DFT results

At the r²SCAN+rVV10 level, R-3m GeSb2Te4(0001) on F-43m AlSb(111)B shows a work of separation of 0.464 J/m², a shortest distance across of 2.68 Å and an interface dipole of -0.293 eV. According to r²SCAN+rVV10 with HSE06 band edges, Mo0.75W0.25Te2 on WS2 has an electron barrier from the lower sheet into the upper of 0.129 eV. According to r²SCAN+rVV10, Fm-3m Pt(111)/I41/amd CaCrO4(100) has a shortest distance across of 2.07 Å and an interface dipole of 0.334 eV. At the r²SCAN with HSE06 band edges level, Cr on amorphous HfSiO4 (remark: a learned potential made the glass; doubtful) shows a hole barrier of 4.62 eV. According to r²SCAN+rVV10, F-43m GaAs(110)/Amm2 BaTiO3(010) has a work of separation of 1.14 J/m², a shortest distance across of 1.97 Å and an interface dipole of 1.65 eV. At the r²SCAN+rVV10 level, P63/mmc CrSb(0001)/P63/mmc C(0001) shows a work of separation of 0.706 J/m², a shortest distance across of 2.63 Å and a contact potential of -0.974 eV. According to r²SCAN+rVV10, Cmcm ZrSi2(010)/Fm-3m ZrO2(111) has a shortest distance across of 1.68 Å and an interface dipole of 0.948 eV. At the r²SCAN with hybrid band edges level, 4H-SiC covered by amorphous Ca0.5Ta0.5O1.5N0.17 (remark: a learned potential made the glass) shows a hole barrier of 2.21 eV. At the r²SCAN+rVV10 level, Pm-3m TbZn(110) on F-43m GaSb(110) (remark: this method failed a lab check: work of separation) shows a work of separation of 1.89 J/m². According to r²SCAN+rVV10, I4/mmm Ca4Sb2O(001) on Fm-3m MgO(100) has a work of separation of 0.521 J/m², a shortest distance across of 2.37 Å and an interface dipole of 0.818 eV. According to r²SCAN+rVV10, Fm-3m NaCl(110)/P-4m2 Ga2AsP(112) [zincblende (110)], lattice match 3 has a work of separation of 0.700 J/m², a shortest distance across of 2.54 Å and an interface dipole of -1.53 eV. At the r²SCAN+rVV10 level, P42/mnm RuO2(100)/Fm-3m ZrC(100) shows a work of separation of 1.70 J/m², a shortest distance across of 1.44 Å and a contact potential of 1.78 eV. According to r²SCAN+rVV10 with HSE06 band edges, C2/m TaTe2(20-1) deposited on C2/m In2Ge2O7(110) (remark: this method failed a lab check: a barrier's change between two metals on one substrate) has an electron barrier of 0.724 eV and a hole barrier of 3.15 eV. According to r2SCAN, Y2CuAl3 (No. 8) has a bulk modulus of 82 GPa. At the r²SCAN+rVV10 with HSE06 band edges level, P-6m2 WN(10-12) on P42/nmc Zn3P2(001) (remark: this method failed a lab check: a barrier's change between two metals on one substrate) shows an electron barrier of 1.00 eV and a hole barrier of 0.172 eV. At the r²SCAN+rVV10 with HSE06 band edges level, I4/mmm La2BiO2(101) deposited on P-3m1 Ce2N2Se(01-11) (remark: this method failed a lab check: a barrier's change between two metals on one substrate) shows an electron barrier of 0.563 eV and a hole barrier of 1.31 eV. According to r²SCAN+rVV10 with HSE06 band edges, P63/mmc TlInS2(0001) on P63mc ZnO(0001)A has a valence offset (film less substrate) of 2.41 eV and a conduction offset (film less substrate) of 0.674 eV. According to r2SCAN, Ti4CN3 (No. 166) has a magnetic moment of 0.00 μB/atom. At the r²SCAN+rVV10 level, GaS on SnSb2Te4 shows a binding energy of 13.4 meV/Å², a spacing of 3.54 Å and an interface dipole of 0.0110 eV. At the r²SCAN+rVV10 with HSE06 band edges level, Fm-3m HoTe(100) deposited on C2/c Bi2Se3O10(110) (remark: this method failed a lab check: a barrier's change between two metals on one substrate; 4f levels left out) shows an electron barrier of 0.884 eV and a hole barrier of 3.81 eV. According to HSE06 + SOC, In0.3125Al0.625Ga0.0625As0.6875Sb0.3125/In0.375Al0.5625Ga0.0625As on In0.25Al0.75As(001) has an electron barrier from the first layer into the second of -0.207 eV, a hole barrier from the first layer into the second of 0.403 eV, a theoretical first layer's gap of 1.43 eV and a theoretical second layer's gap of 1.63 eV. According to r²SCAN+rVV10, Re(0001) on top of LaAlO3(11−20) (rhombohedral perovskite type) has a spacing of 1.78 Å. Experimentally, TaB (Cmcm) has a density of 14.19 g/cm³ (orthorhombic, theoretical density from lattice). At the r2SCAN level, TaB (No. 63) shows a density of 14.18 g/cm³, an energy above competing phases of -69 meV/atom, a cohesive energy of 7.96 eV/atom and a states at Fermi level of 0.20 per eV per atom. At the r²SCAN+rVV10 level, Fm-3m K2O(110)/F-43m CdTe(110) shows a work of separation of 0.968 J/m², a shortest distance across of 2.16 Å and an interface dipole of -3.18 eV.